Simulation summary

[r²SCAN] TaInSe2 (P-6m2): mean energy of the filled selenium 4p states measured from the Fermi level = -3.55 eV
[r2SCAN+rVV10] ThSc2Cs3Te6 (C2/m): mean energy of the filled thorium 5f states measured from the Fermi level = -2.69 eV, Te 5s orbital occupancy per atom = 1.8, mean energy of the filled tellurium 5s states measured from the Fermi level = -11.90 eV, Te 5p orbital occupancy per atom = 4.8, mean energy of the filled tellurium 5p states measured from the Fermi level = -3.40 eV
[r2SCAN+rVV10] super-Cmcm InSb: mean energy of the filled antimony 5p states measured from the Fermi level = -2.94 eV
[r2SCAN+rVV10] ordered CeTe0.5Se1.5 (Pma2): mean energy of the filled tellurium 5p states measured from the Fermi level = -3.50 eV, Se 4p orbital occupancy per atom = 4.5, mean energy of the filled selenium 4p states measured from the Fermi level = -3.30 eV
[r²SCAN] Cu2GaSeS2 (Cc): mean energy of the filled selenium 4p states measured from the Fermi level = -3.36 eV, S 3p orbital occupancy per atom = 4.8, mean energy of the filled sulfur 3p states measured from the Fermi level = -3.75 eV
[r²SCAN] SnZrHfC (P-3m1): mean energy of the filled tin 5p states measured from the Fermi level = -3.20 eV, C 2p orbital occupancy per atom = 3.3, mean energy of the filled carbon 2p states measured from the Fermi level = -3.70 eV
[r²SCAN] GaY4CTe (Cmcm): mean energy of the filled carbon 2p states measured from the Fermi level = -2.70 eV, Te 5s orbital occupancy per atom = 1.6, mean energy of the filled tellurium 5s states measured from the Fermi level = -12.99 eV, Te 5p orbital occupancy per atom = 4.4, mean energy of the filled tellurium 5p states measured from the Fermi level = -4.78 eV
[r²SCAN] Cu3GeSe3S (Cm): mean energy of the filled selenium 4p states measured from the Fermi level = -3.56 eV, S 3p orbital occupancy per atom = 4.7, mean energy of the filled sulfur 3p states measured from the Fermi level = -4.16 eV
[r2SCAN+rVV10] SnAg2Se3 (Imm2): mean energy of the filled selenium 4p states measured from the Fermi level = -3.31 eV
[r2SCAN+rVV10] RaAgAmSe3 (Cmcm): mean energy of the filled selenium 4p states measured from the Fermi level = -2.41 eV
[r²SCAN] Ag2YbSe2 (P-3m1): mean energy of the filled selenium 4p states measured from the Fermi level = -4.42 eV
[r2SCAN+rVV10] CoCeCsS3 (Cmcm): mean energy of the filled cobalt 3d states measured from the Fermi level = -2.85 eV, S 3p orbital occupancy per atom = 4.8, mean energy of the filled sulfur 3p states measured from the Fermi level = -3.19 eV
[r2SCAN+rVV10] BiPtYb (F-43m): mean energy of the filled bismuth 6s states measured from the Fermi level = -11.04 eV, Bi 6p orbital occupancy per atom = 3.3, mean energy of the filled bismuth 6p states measured from the Fermi level = -2.80 eV
[r2SCAN+rVV10] ScY3Ba3Te8 (R-3m): mean energy of the filled tellurium 5s states measured from the Fermi level = -11.95 eV, Te 5p orbital occupancy per atom = 4.9, mean energy of the filled tellurium 5p states measured from the Fermi level = -3.63 eV
[r2SCAN+rVV10] Y6BiAs2Te3 (C2/m): mean energy of the filled tellurium 5p states measured from the Fermi level = -4.16 eV
[r²SCAN] MgY2GeC (P4/mmm): mean energy of the filled carbon 2p states measured from the Fermi level = -2.24 eV
[r2SCAN+rVV10] Sn3AsTeS (P21/m): mean energy of the filled sulfur 3p states measured from the Fermi level = -3.88 eV
[r²SCAN] AgNpSb2 (P4/nmm): mean energy of the filled antimony 5s states measured from the Fermi level = -9.33 eV, Sb 5p orbital occupancy per atom = 3.5, mean energy of the filled antimony 5p states measured from the Fermi level = -2.73 eV
[r2SCAN+rVV10] SnLaSb (Cmcm): mean energy of the filled tin 5p states measured from the Fermi level = -2.14 eV, Sb 5s orbital occupancy per atom = 1.6, mean energy of the filled antimony 5s states measured from the Fermi level = -9.36 eV, Sb 5p orbital occupancy per atom = 3.2, mean energy of the filled antimony 5p states measured from the Fermi level = -2.80 eV
[r²SCAN] GaSc4C2As (P-6m2): mean energy of the filled carbon 2p states measured from the Fermi level = -1.76 eV, As 4s orbital occupancy per atom = 1.7, mean energy of the filled arsenic 4s states measured from the Fermi level = -10.68 eV, As 4p orbital occupancy per atom = 3.7, mean energy of the filled arsenic 4p states measured from the Fermi level = -2.72 eV
[r2SCAN+rVV10] GaSmSb2 (C222_1): mean energy of the filled antimony 5s states measured from the Fermi level = -9.16 eV, Sb 5p orbital occupancy per atom = 3.4, mean energy of the filled antimony 5p states measured from the Fermi level = -2.57 eV
[r2SCAN+rVV10] Tl2Te2Se3 (C2/m): mean energy of the filled tellurium 5p states measured from the Fermi level = -3.12 eV, Se 4p orbital occupancy per atom = 4.3, mean energy of the filled selenium 4p states measured from the Fermi level = -2.85 eV
[r2SCAN+rVV10] GaBa2GeTe5 (Cmc2_1): mean energy of the filled germanium 4s states measured from the Fermi level = -7.43 eV, Ge 4p orbital occupancy per atom = 2.2, Te 5s orbital occupancy per atom = 1.8, mean energy of the filled tellurium 5s states measured from the Fermi level = -10.45 eV, Te 5p orbital occupancy per atom = 4.7, mean energy of the filled tellurium 5p states measured from the Fermi level = -1.81 eV
[r2SCAN+rVV10] UKSe2Cl (P2_1/m): mean energy of the filled selenium 4p states measured from the Fermi level = -2.71 eV, Cl 3p orbital occupancy per atom = 5.4, mean energy of the filled chlorine 3p states measured from the Fermi level = -4.18 eV